DFT results

β-Si3N4 (P63/m), Rh on Si's site, charge -2, spin 3/2, about Cs symmetry, nucleus: N with 3 Si at 1.74 to 1.76 Å, 2.95 Å from the atom with the most spin by DFT-HSE06 => p-projected spin magnetization within the atom's PAW sphere 0.024 electrons
tetragonal SrTiO3 (I4/mcm), Ni on Ti's site, charge -1, spin 1/2, about C1 symmetry, nucleus: O with 1 Ti at 1.91 Å, 1 Ni at 1.94 Å and 4 Sr at 2.66 to 2.79 Å, 1.94 Å from the atom with the most spin by DFT-HSE06 (remark: some of the distortion may be the host's own) => p-projected spin magnetization within the atom's PAW sphere -0.013 electrons
corundum (Al2O3), Ca-F pair (Ca_Al–F_O), charge -1, spin 1/2, about C1 symmetry, nucleus: O with 4 Al at 1.86 to 1.99 Å, 1.88 Å from the atom with the most spin by DFT-HSE06 (remark: this charge is never the stable one) => p-projected spin magnetization within the atom's PAW sphere 0.026 electrons
monoclinic Ga2O3, Be-Li pair (Be_Ga–Li_Ga), charge 0, spin 1/2, on the Ga site with 4 O at a mean 1.84 Å and the Ga site with 4 O at a mean 1.84 Å, about C1 symmetry, nucleus: Be with 3 O at 1.61 to 1.65 Å, part of the defect, 3.09 Å from the atom with the most spin by DFT-HSE06 => p-projected spin magnetization within the atom's PAW sphere -0.003 electrons
baddeleyite (ZrO2), Sc-vacancy pair (Sc_Zr–V_O), charge 0, spin 1/2, on the O site with 3 Zr at a mean 2.09 Å, about C1 symmetry, nucleus: O with 4 Zr at 2.16 to 2.28 Å, 2.21 Å from the atom with the most spin by DFT-HSE06 => p-projected spin magnetization within the atom's PAW sphere 0.005 electrons
baddeleyite-type HfO2, Sc-Sn pair (Sc_Hf–Sn_Hf), charge 0, spin 1/2, about C1 symmetry, nucleus: O with 3 Hf at 2.03 to 2.16 Å, 2.78 Å from the atom with the most spin by DFT-HSE06 => p-projected spin magnetization within the atom's PAW sphere 0.043 electrons
quartz (SiO2) (P3221, No. 154), N-Na pair (N_O–Na_i), charge -1, spin 1/2, about C1 symmetry, nucleus: O with 2 Si at 1.59 to 1.76 Å and 1 Na at 2.27 Å, 1.76 Å from the atom with the most spin by DFT-HSE06 (remark: this charge is never the stable one) => p-projected spin magnetization within the atom's PAW sphere 0.072 electrons
MgO, B-Li pair (B_Mg–Li_Mg), charge +1, spin 1/2, about Cs symmetry, nucleus: O with 6 Mg at 2.09 to 2.13 Å, 2.94 Å from the atom with the most spin, mean of 2 alike by DFT-HSE06 (remark: HSE06, which gave the structure, may spread the hole too far) => p-projected spin magnetization within the atom's PAW sphere 0.026 electrons
BN (F-43m), C on B's site next to interstitial H, charge -1, spin 1/2, about Cs symmetry, nucleus: N with 3 B at 1.48 to 1.49 Å, 1.96 Å from the atom with the most spin by DFT-HSE06 (remark: this charge is never the stable one) => p-projected spin magnetization within the atom's PAW sphere 0.180 electrons
hexagonal GeO2, F-H pair (F_O–H_i), charge +1, spin 1/2, about C1 symmetry, nucleus: O with 2 Ge at 1.74 to 1.76 Å, 3.24 Å from the atom with the most spin by DFT-HSE06 (remark: this charge is never the stable one) => p-projected spin magnetization within the atom's PAW sphere 0.009 electrons
AlN, Hf-vacancy pair (Hf_Al–V_N), charge 0, spin 1, about Cs symmetry, nucleus: N with 4 Al at 1.90 to 1.93 Å and 1 Hf at 2.90 Å, 2.9 Å from the atom with the most spin by DFT-HSE06 => p-projected spin magnetization within the atom's PAW sphere 0.031 electrons
bixbyite In2O3 (Ia-3), Hf on In's site next to Mg on In's site, charge +1, spin 1/2, on the In site with 6 O at a mean 2.18 Å and the In site with 6 O at a mean 2.19 Å, about C1 symmetry, nucleus: O with 4 In at 2.13 to 2.32 Å, 2.66 Å from the atom with the most spin by DFT-HSE06 => p-projected spin magnetization within the atom's PAW sphere 0.107 electrons
anatase (TiO2), Y-Y pair (Y_Ti–Y_Ti), charge -1, spin 1/2, about C1 symmetry, nucleus: O with 3 Ti at 1.93 to 1.97 Å, 2.76 Å from the atom with the most spin, mean of 2 alike by DFT-HSE06 => p-projected spin magnetization within the atom's PAW sphere 0.018 electrons
zircon-type ZrSiO4, F-P pair (F_O–P_Si), charge -1, spin 1/2, about C1 symmetry, nucleus: O with 1 Si at 1.62 Å and 2 Zr at 2.12 to 2.33 Å, 2.33 Å from the atom with the most spin by DFT-HSE06 (remark: this charge is never the stable one) => p-projected spin magnetization within the atom's PAW sphere 0.002 electrons
HfZrO4 (Pc, No. 7), C-Ti pair (C_O–Ti_Hf), polar orthorhombic phase, Hf and Zr in alternate (001) planes, charge -1, spin 1/2, on the O site with 2 Hf and 1 Zr at a mean 2.11 Å, about C1 symmetry, nucleus: O with 1 Hf at 2.07 Å, 2 Zr at 2.08 to 2.19 Å and 1 Ti at 2.42 Å, 2.79 Å from the atom with the most spin by DFT-HSE06 (remark: this charge is never the stable one) => p-projected spin magnetization within the atom's PAW sphere 0.021 electrons
Ge, C-N pair (C_Ge–N_Ge), at the measured lattice, charge 0, spin 1/2, about C3v symmetry, nucleus: N with 3 Ge at 1.94 to 1.95 Å, part of the defect, 3.61 Å from the atom with the most spin by DFT-HSE06 => p-projected spin magnetization within the atom's PAW sphere 0.004 electrons
sinoite (Si2N2O), F-P pair (F_O–P_Si), charge +1, spin 1/2, about C1 symmetry, nucleus: N with 1 P at 1.64 Å and 2 Si at 1.76 to 1.78 Å, 1.64 Å from the atom with the most spin by DFT-HSE06 => p-projected spin magnetization within the atom's PAW sphere 0.092 electrons
hexagonal La2O3 (P-3m1), Si on La's site next to Sr on La's site, charge +1, spin 1/2, about C1 symmetry, nucleus: O with 5 La at 2.61 to 2.81 Å and 3 O at 2.80 to 2.98 Å, with the most spin by DFT-HSE06 (remark: a lower, rearranged state exists) => p-projected spin magnetization within the atom's PAW sphere 0.691 electrons
ZnO, S-vacancy pair (S_O–V_Zn), charge -1, spin 1/2, about Cs symmetry, nucleus: O with 3 Zn at 1.89 to 1.90 Å, 3.01 Å from the atom with the most spin, mean of 2 alike by DFT-HSE06 (remark: this charge is never the stable one) => p-projected spin magnetization within the atom's PAW sphere 0.076 electrons
GaN, Ag substituting for Ga (Ag_Ga), charge +1, spin 3/2, about C3v symmetry, nucleus: N with 3 Ga at 1.95 to 1.96 Å and 1 Ag at 2.14 Å, 2.14 Å from the atom with the most spin, mean of 4 alike by DFT-HSE06 => p-projected spin magnetization within the atom's PAW sphere 0.353 electrons
zircon-type HfSiO4, Mn substituting for Hf (Mn_Hf), charge +2, spin 5/2, about Cs symmetry, nucleus: O with 1 Si at 1.63 Å and 2 Hf at 2.14 to 2.24 Å, 5.12 Å from the atom with the most spin, mean of 2 alike by DFT-HSE06 => p-projected spin magnetization within the atom's PAW sphere 0.046 electrons